DFT results

HSE06 predicts that Ti2LuNaO6 in Amm2 (at 2.5 GPa) has a theoretical band gap of 3.98 eV.